## TaGe (P3m1, no. 156)
PBEsol results
density of states within about 0.2 eV of the Fermi level: 0.661 states/eV per atom

## Z-phase TaCrN, +1% biaxial strain in the (100) plane
r²SCAN-L results
density of states within about 0.2 eV of the Fermi level: 0.365 states/eV per atom
energy relative to the unstrained cell: 3.495 meV/atom
mean in-plane stress, positive in tension: 5.387 GPa

## VFe2Cu (I-4m2, no. 119), on the lattice of VCuPd2
r2SCAN results
remark: doubtful
density of states within about 0.2 eV of the Fermi level: 0.707 states/eV per atom
mean Fermi velocity: 2.858 10⁵ m/s
spin polarisation near the Fermi level: -32.80 %
largest spin moment on one atom: 2.915 μB

## Co7Ag (Fm-3m, no. 225)
r2SCAN results
density of states within about 0.2 eV of the Fermi level: 0.931 states/eV per atom
spin polarisation near the Fermi level: -68.24 %
largest spin moment on one atom: 1.966 μB

## HfNb2Ru3 (P4/mmm, no. 123)
PBEsol results
density of states within about 0.2 eV of the Fermi level: 1.169 states/eV per atom

## AgO2 (Immm, no. 71), on the lattice of LiO2
PBEsol results
density of states within about 0.2 eV of the Fermi level: 0.683 states/eV per atom
Drude plasma energy (mean over directions): 4.513 eV
resistivity times mean free path, ρλ (mean over directions): 7.994 10⁻¹⁶ Ω m²

## CoNi5 (P4/mmm)
HSE03 results
density of states within about 0.2 eV of the Fermi level: 0.425 states/eV per atom
spin polarisation near the Fermi level: -54.86 %
largest spin moment on one atom: 2.207 μB

## hexagonal HfB2
r²SCAN+D3(BJ)+SOC results
density of states within about 0.2 eV of the Fermi level: 0.090 states/eV per atom

## LaNiAl4Ge2 (R-3m, no. 166), -2% biaxial strain in the (0001) plane
vdW-DF-C09 results
density of states within about 0.2 eV of the Fermi level: 0.228 states/eV per atom

## NaCl-type GaTe, -3% uniaxial strain along [111], other dimensions held
HISS+SOC results
density of states within about 0.2 eV of the Fermi level: 0.363 states/eV per atom
mean Fermi velocity: 12.13 10⁵ m/s
energy relative to the unstrained cell: 3.128 meV/atom
uniaxial stress, positive in tension: -1.499 GPa

## TiV2Ir (P42/mmc, no. 131)
PBEsol results
density of states within about 0.2 eV of the Fermi level: 0.815 states/eV per atom
shear modulus (Hill average): 104.0 GPa
Young's modulus (Hill average): 271.5 GPa
elastic constant C11: 418.6 GPa
elastic constant C12: 153.6 GPa
elastic constant C13: 142.7 GPa

## ZrCoGe2Si2 (R3m, no. 160), on the lattice of TiCoGe2Si2
r2SCAN results
density of states within about 0.2 eV of the Fermi level: 0.245 states/eV per atom
Drude plasma energy (mean over directions): 4.097 eV
Drude plasma energy (in the basal plane): 3.894 eV
Drude plasma energy (along c): 4.476 eV
resistivity times mean free path, ρλ (mean over directions): 18.96 10⁻¹⁶ Ω m²
resistivity times mean free path, ρλ (in the basal plane): 20.76 10⁻¹⁶ Ω m²

## MoRu3Si2 (P4/mmm, no. 123)
r2SCAN results
density of states within about 0.2 eV of the Fermi level: 0.367 states/eV per atom

## Zr2Sn (I4/mmm, no. 139)
PBEsol results
density of states within about 0.2 eV of the Fermi level: 0.816 states/eV per atom
mean Fermi velocity: 2.807 10⁵ m/s
shear modulus (Hill average): 46.76 GPa
Young's modulus (Hill average): 123.0 GPa
elastic constant C11: 149.4 GPa
elastic constant C12: 116.9 GPa

## W3NbC4 (Amm2, no. 38)
PBEsol results
density of states within about 0.2 eV of the Fermi level: 0.394 states/eV per atom
shear modulus (Hill average): 238.4 GPa
Young's modulus (Hill average): 589.8 GPa
Poisson's ratio (Hill average): 0.237
longitudinal speed of sound in a polycrystal: 7.116 km/s
transverse speed of sound in a polycrystal: 4.178 km/s

## Mn3Ni (Pm-3m, no. 221)
PBEsol results
remark: doubtful
density of states within about 0.2 eV of the Fermi level: 1.350 states/eV per atom
mean Fermi velocity: 2.717 10⁵ m/s
shear modulus (Hill average): 157.9 GPa
Young's modulus (Hill average): 402.5 GPa
elastic constant C11: 429.0 GPa
elastic constant C12: 231.4 GPa

## IrRh2Al4 (Cmmm)
LDA results
density of states within about 0.2 eV of the Fermi level: 0.379 states/eV per atom

## ZrTa3Ge2 (Fmm2, no. 42)
optB88-vdW results
density of states within about 0.2 eV of the Fermi level: 0.579 states/eV per atom

## WPt2Ni (I4/mmm, no. 139), on the lattice of WRu2Ni
PBEsol results
density of states within about 0.2 eV of the Fermi level: 0.612 states/eV per atom
mean Fermi velocity: 3.704 10⁵ m/s
largest spin moment on one atom: 0.000 μB

## AgCuZn2 (P63/mmc), on the lattice of MgCuZn2
LDA results
density of states within about 0.2 eV of the Fermi level: 0.360 states/eV per atom

## Ba2Sr3Pd (Immm), -1.6% biaxial strain in the (001) plane
r2SCAN results
density of states within about 0.2 eV of the Fermi level: 0.868 states/eV per atom
energy relative to the unstrained cell: 2.508 meV/atom
mean in-plane stress, positive in tension: -0.516 GPa

## Pd2Cu3In (P-62m, no. 189)
r2SCAN results
density of states within about 0.2 eV of the Fermi level: 0.350 states/eV per atom
Drude plasma energy (mean over directions): 7.248 eV
Drude plasma energy (in the basal plane): 7.142 eV
Drude plasma energy (along c): 7.456 eV
resistivity times mean free path, ρλ (mean over directions): 8.704 10⁻¹⁶ Ω m²
resistivity times mean free path, ρλ (in the basal plane): 9.027 10⁻¹⁶ Ω m²

## Al4NPSb2 (Pm)
TASK results
density of states within about 0.2 eV of the Fermi level: 0.057 states/eV per atom

## HfZr3N4 (Pm-3m, no. 221)
SOGGA results
density of states within about 0.2 eV of the Fermi level: 0.318 states/eV per atom
shear modulus (Hill average): 168.2 GPa
Young's modulus (Hill average): 420.4 GPa
elastic constant C11: 632.2 GPa
elastic constant C12: 104.2 GPa
elastic constant C44: 123.3 GPa